Computed values

According to r²SCAN, RhCoHgAl [F-43m, #216] has a spin polarisation near the Fermi level of -19.79 % and a largest spin moment on one atom of 1.655 μB.
At the LDA level, uranium diantimonide [Pnma, #62] (remark: doubtful: differences from other cells or methods may come from unequal k-meshes, smearings or other settings) shows a spin polarisation near the Fermi level of 81.22 %.
At the LDA level, Mn2Ga2Se5 [P-3m1, #164] (remark: not the ground state; doubtful) shows a spin polarisation near the Fermi level of -7.11 %.
At the PBEsol level, EuAgSF [P4/nmm, #129] shows a spin polarisation near the Fermi level of 97.83 % and a largest spin moment on one atom of 6.563 μB.